Computed values

GaAgLa2 in P4/mmm (under 6 GPa pressure) was studied in GGA-PBEsol, where its volume equals 24 Å³/atom.